Sr2Zr3O8 in C2/m was studied in r²SCAN, where its square root of the per-axis mean-square displacement (MSD) of Sr at 0 K equals 0.039 Å, its square root of the per-axis mean-square displacement (MSD) of Zr at 0 K equals 0.034 Å and its square root of the per-axis mean-square displacement (MSD) of O at 0 K equals 0.056 Å. BaPtIrO6 in P312 was studied in r²SCAN, where its square root of the per-axis mean-square displacement (MSD) of Ba at 0 K equals 0.039 Å, its square root of the per-axis mean-square displacement (MSD) of Pt at 0 K equals 0.028 Å, its square root of the per-axis mean-square displacement (MSD) of Ir at 0 K equals 0.028 Å and its square root of the per-axis mean-square displacement (MSD) of O at 0 K equals 0.057 Å. LaCO in C2/m was studied in r²SCAN, where its square root of the per-axis mean-square displacement (MSD) of La at 0 K equals 0.033 Å, its square root of the per-axis mean-square displacement (MSD) of C at 0 K equals 0.072 Å and its square root of the per-axis mean-square displacement (MSD) of O at 0 K equals 0.059 Å. barium iodate in C2/c was studied in r²SCAN, where its square root of the per-axis mean-square displacement (MSD) of Ba at 0 K equals 0.040 Å, its square root of the per-axis mean-square displacement (MSD) of I at 0 K equals 0.039 Å and its square root of the per-axis mean-square displacement (MSD) of O at 0 K equals 0.068 Å. Within r²SCAN, 15R-zinc sulfide is found to have a square root of the per-axis mean-square displacement (MSD) of Zn at 0 K of 0.047 Å and a square root of the per-axis mean-square displacement (MSD) of S at 0 K of 0.049 Å. Within r²SCAN, Mg2TeO5 in C2/c is found to have a square root of the per-axis mean-square displacement (MSD) of Mg at 0 K of 0.050 Å, a square root of the per-axis mean-square displacement (MSD) of Te at 0 K of 0.028 Å and a square root of the per-axis mean-square displacement (MSD) of O at 0 K of 0.053 Å. lutetium titanate in C2/m was studied in r²SCAN, where its square root of the per-axis mean-square displacement (MSD) of Lu at 0 K equals 0.030 Å, its square root of the per-axis mean-square displacement (MSD) of Ti at 0 K equals 0.039 Å and its square root of the per-axis mean-square displacement (MSD) of O at 0 K equals 0.060 Å. Within r²SCAN, La3NS3 in Pnma is found to have a square root of the per-axis mean-square displacement (MSD) of La at 0 K of 0.036 Å, a square root of the per-axis mean-square displacement (MSD) of N at 0 K of 0.059 Å and a square root of the per-axis mean-square displacement (MSD) of S at 0 K of 0.054 Å. Zn2Al2S5 in P21 was studied in r²SCAN, where its square root of the per-axis mean-square displacement (MSD) of Zn at 0 K equals 0.048 Å, its square root of the per-axis mean-square displacement (MSD) of Al at 0 K equals 0.052 Å and its square root of the per-axis mean-square displacement (MSD) of S at 0 K equals 0.052 Å. BaMnP2O7 in P21/c was studied in r2SCAN+U, where its square root of the per-axis mean-square displacement (MSD) of Ba at 0 K equals 0.038 Å, its square root of the per-axis mean-square displacement (MSD) of Mn at 0 K equals 0.046 Å, its square root of the per-axis mean-square displacement (MSD) of P at 0 K equals 0.042 Å and its square root of the per-axis mean-square displacement (MSD) of O at 0 K equals 0.062 Å. orthorhombic yttrium fluoride was studied in r²SCAN, where its square root of the per-axis mean-square displacement (MSD) of Y at 0 K equals 0.035 Å and its square root of the per-axis mean-square displacement (MSD) of F at 0 K equals 0.059 Å. calcite (calcium carbonate) was studied in r²SCAN, where its square root of the per-axis mean-square displacement (MSD) of Ca at 0 K equals 0.050 Å, its square root of the per-axis mean-square displacement (MSD) of C at 0 K equals 0.054 Å and its square root of the per-axis mean-square displacement (MSD) of O at 0 K equals 0.067 Å. Within r²SCAN, Gd2OSeF2 in P63/m is found to have a square root of the per-axis mean-square displacement (MSD) of Gd at 0 K of 0.031 Å, a square root of the per-axis mean-square displacement (MSD) of O at 0 K of 0.054 Å, a square root of the per-axis mean-square displacement (MSD) of Se at 0 K of 0.040 Å and a square root of the per-axis mean-square displacement (MSD) of F at 0 K of 0.059 Å. Within r2SCAN+U, Na6MnCl8 in Fm-3m is found to have a square root of the per-axis mean-square displacement (MSD) of Na at 0 K of 0.073 Å, a square root of the per-axis mean-square displacement (MSD) of Mn at 0 K of 0.053 Å and a square root of the per-axis mean-square displacement (MSD) of Cl at 0 K of 0.061 Å. Ag2Bi2Al2S3Cl8 in P-62c was studied in r2SCAN+rVV10, where its square root of the per-axis mean-square displacement (MSD) of Ag at 0 K equals 0.055 Å, its square root of the per-axis mean-square displacement (MSD) of Bi at 0 K equals 0.041 Å, its square root of the per-axis mean-square displacement (MSD) of Al at 0 K equals 0.058 Å, its square root of the per-axis mean-square displacement (MSD) of S at 0 K equals 0.054 Å and its square root of the per-axis mean-square displacement (MSD) of Cl at 0 K equals 0.071 Å. Rh2Si in Pnma was studied in r²SCAN, where its square root of the per-axis mean-square displacement (MSD) of Rh at 0 K equals 0.034 Å and its square root of the per-axis mean-square displacement (MSD) of Si at 0 K equals 0.048 Å.